OH-functionalized Si(111) surface with one group bonded to each top-layer Si, band of the O-H stretch of hydrogen-bonded OH bonded to Si (2 modes per cell) at the reacting site after the step O-H* + MoO2Cl2 → O-MoO2Cl* + HCl, lateral cell size 1.2 nm²
functional: r²SCAN+rVV10
remark: an idealized termination; the product may have lower forms
mean length of the stretching bonds: 0.971 Å
Cartesian force constant between the bond's two atoms (along the bond): 44.6 eV/Å²
hydrogen-bond length from H to O: 1.89 Å

amorphous SiO2 with 4.1 OH per nm², band of the symmetric C-H stretch of CH2 bonded to C and N (one mode per cell) at the reacting site after the step (O)2Hf(NEtMe)2* + H2O → (O)2Hf(NEtMe)(OH)* + HNEtMe (earlier: Hf(NEtMe)4 binds at O-H and loses NEtMe as HNEtMe, then the grafted group loses NEtMe as HNEtMe to another O-H), 1.5 nm² cell
functional: r²SCAN+rVV10
remark: one small patch, and a learned potential made the glass; the product may have lower forms
mean length of the stretching bonds: 1.099 Å
Cartesian force constant between the bond's two atoms (along the bond): 28.1 eV/Å²

β-Si3N4(0001) with 6.0 NH2 and 6.0 NH per nm², band of the antisymmetric Si-N stretch of NH bonded to two Si (2 modes per cell) at the reacting site before the step N-H* + MoCl5 → N-MoCl4* + HCl, 1.5 nm² cell
functional: rev-vdW-DF2
mean length of the stretching bonds: 1.718 Å

clean (10-10) facet of wurtzite ZnO, band of the Hf-Cl stretch of Cl bonded to Hf (mixed with the antisymmetric Zn-O stretch of O bonded to Hf and three Zn; one mode per cell) at the reacting site after the step HfCl4 → HfCl3* + Cl*, lateral cell size 1.3 nm²
functional: r²SCAN+rVV10
remark: the product may have lower forms
mean length of the stretching bonds: 2.328 Å
Cartesian force constant between the bond's two atoms (along the bond): 14.1 eV/Å²

bare Co(0001), band of the Co-C stretch of CH bonded to two C and Co (mixed with the motion of the slab's own bonds; one mode per cell) at the reacting site after the step aniline → NHPh* + H* (aniline dissociates at a bond to H), 0.8 nm² cell
functional: GGA-PBEsol
remark: the product may have lower forms
mean length of the stretching bonds: 1.977 Å

hydroxylated α-Al2O3(0001) (15.3 bridging OH/nm²), band of the Si-O stretch of O bonded to two Al and Si (one mode per cell) at the reacting site after the step O-H* + SiPh(OMe)3 → O-SiPh(OMe)2* + MeOH, lateral cell size 1.4 nm²
functional: GGA-PBEsol
remark: the product may have lower forms
mean length of the stretching bonds: 1.621 Å

hydroxylated h-La2O3(0001) slab carrying 10.0 OH groups per nm², band of the Mo-O stretch of O bonded to three La and Mo (mixed with the symmetric La-O stretch of O bonded to three La and Mo; one mode per cell) at the reacting site after the step O-H* + MoO2Cl2 → O-MoO2Cl* + HCl, lateral cell size 1.2 nm²
functional: GGA-PBEsol
remark: one of several forms of this termination; the product may have lower forms
mean length of the stretching bonds: 1.822 Å

monoclinic HfO2(001) surface after amination, with 3.8 bridging NH2 per nm² and 3.8 bridging OH per nm², band of the antisymmetric N-H stretch of weakly hydrogen-bonded NH2 bonded to two Hf (2 modes per cell) at the reacting site after the step N-H* + HfCl4 → N-HfCl3* + HCl, lateral cell size 1.1 nm²
functional: rev-vdW-DF2
remark: the product may have lower forms
mean length of the stretching bonds: 1.026 Å